[r2SCAN+rVV10] K2Tb2ZrS6 [C2/m]: effective mass of electrons along the crystallographic b axis = 0.48 m₀, conduction-band effective mass 3° off the bc-plane normal = 0.79 m₀, me* at 3° from c = 1.6 m₀
[r²SCAN] GdLaO2Te [I4mm, #107]: in-plane (ab) electron effective mass = 2.3 m₀, electron effective mass along c = 21 m₀
[r²SCAN] SrGeV2O8 [C2/c, #15]: effective mass of electrons along the crystallographic b axis = 1.8 m₀, me* at 5° from c = 4.9 m₀, conduction-band effective mass 5° off the bc-plane normal = 24 m₀
[r²SCAN] BiF3 [Cmcm, #63]: effective mass of electrons along the crystallographic b axis = 0.77 m₀, electron effective mass along a = 0.88 m₀, electron effective mass along c = 4.2 m₀
[r2SCAN+U] CaMgCrO4F [C2/c]: effective mass of electrons along the crystallographic b axis = 4.3 m₀, electron effective mass along a = 8.1 m₀, conduction-band effective mass normal to the (001) plane = 26 m₀
[r2SCAN+rVV10] ICl [P21/c, #14]: effective mass of electrons along the crystallographic b axis = 0.51 m₀, electron effective mass at 18° from [10−1] = 0.52 m₀, electron effective mass at 21° from the normal to the ab plane = 20 m₀
[r²SCAN] ScCuBa2O4 [P4/mmm, #123]: in-plane (ab) electron effective mass = 1.6 m₀, electron effective mass along c = 1.9 m₀
[r2SCAN+rVV10] C11H12N2O3S [P-1, #2]: effective electron mass at 14° to the a direction = 2.8 m₀, me* at 14° from c = 11 m₀, conduction-band effective mass 14° off the ac-plane normal = 21 m₀
[r2SCAN+rVV10] KInO [C2/m]: effective electron mass at 4° to the a direction = 0.37 m₀, electron effective mass at 4° from the normal to the ab plane = 0.45 m₀, effective mass of electrons along the crystallographic b axis = 0.61 m₀
[r²SCAN] Pu3HgCs2O12 [C2/m, #12]: electron effective mass at 20° from the normal to the ab plane = 6.2 m₀, effective mass of electrons along the crystallographic b axis = 10 m₀
[r²SCAN] AgNbAs2O8 [P-3m1, #164]: in-plane (ab) electron effective mass = 0.77 m₀, electron effective mass along c = 27 m₀
[r²SCAN] AlYGeO5 [C2/c, #15]: me* at 9° from c = 0.41 m₀, conduction-band effective mass 9° off the bc-plane normal = 0.47 m₀, effective mass of electrons along the crystallographic b axis = 0.51 m₀
[r2SCAN+rVV10] C13H9NO6 [P-1, #2]: electron effective mass at 23° from [01−1] = 4.7 m₀, electron effective mass at 14° from [011] = 14 m₀, conduction-band effective mass 9° off the bc-plane normal = 50 m₀
[r2SCAN+rVV10] RbReO2F4 [P-421m]: in-plane (ab) electron effective mass = 26 m₀
[r2SCAN+rVV10] C28H34CoN4O12 [P-1, #2]: effective electron mass at 3° to the a direction = 17 m₀
[r2SCAN+rVV10] NbFrS4 [C2/c, #15]: me* at 9° from c = 0.45 m₀, conduction-band effective mass 9° off the bc-plane normal = 2.2 m₀, effective mass of electrons along the crystallographic b axis = 15 m₀